{"formula": "CoIrW2", "sg": "I4/mmm", "xc": "HSE06", "remark": "doubtful: it includes the strain energy of another functional's geometry", "formation enthalpy [eV/atom]": 0.07}
{"formula": "SnSrTe2", "sg": "Cm", "xc": "HSE06", "formation enthalpy [eV/atom]": -1.10}
{"formula": "Ga4TiV2", "sg": "I4/mmm", "xc": "PBEsol", "formation enthalpy [eV/atom]": -0.37}
{"formula": "antiperovskite CLa3Sn", "xc": "PET-MAD-S 1.6 (machine-learned potential)", "formation enthalpy [eV/atom]": -0.62}
{"formula": "Cu3In", "sg": "Pm-3m", "xc": "HSE06", "formation enthalpy [eV/atom]": -0.02}
{"formula": "AgAlZr2", "sg": "P4/mmm", "xc": "AM05", "formation enthalpy [eV/atom]": -0.31}
{"formula": "Ge4Ni2TiZr", "sg": "P4mm", "xc": "LDA", "remark": "doubtful: it includes the strain energy of another functional's geometry", "formation enthalpy [eV/atom]": -0.60}
{"formula": "AlAu2", "sg": "P21/m", "experiment": "AlAu2 (γ): formation enthalpy -104.7 kJ/mol", "xc": "r2SCAN", "formation enthalpy [eV/atom]": -0.31}
{"formula": "AlGa5InSb7", "sg": "R3m", "xc": "HSE06", "formation enthalpy [eV/atom]": -0.24}
{"formula": "SrPbSeO6", "sg": "P312", "xc": "r2SCAN", "formation enthalpy [eV/atom]": -1.38}
{"formula": "HfRuSi", "sg": "Pnma", "xc": "PET-OMAD-S (machine-learned potential)", "formation enthalpy [eV/atom]": -0.94}
{"formula": "K2V2Br5Cl", "sg": "Amm2", "xc": "PET-OMat-S (machine-learned potential)", "remark": "not the ground state", "formation enthalpy [eV/atom]": -1.37}
{"formula": "In5As2Sb3", "sg": "R3m", "xc": "r2SCAN+D3(BJ)+SOC", "remark": "doubtful: it includes the strain energy of another functional's geometry", "formation enthalpy [eV/atom]": -0.25}
{"formula": "Mg2CdZnSe2S2", "sg": "Amm2", "xc": "MACE-MPA-0 (machine-learned potential)", "formation enthalpy [eV/atom]": -0.99}
{"formula": "F6GaSb", "sg": "R-3", "xc": "optB88-vdW", "remark": "doubtful: it includes the strain energy of another functional's geometry", "formation enthalpy [eV/atom]": -2.57}
{"formula": "C2Cr2Sr", "sg": "I4/mmm", "xc": "optB88-vdW", "formation enthalpy [eV/atom]": -0.11}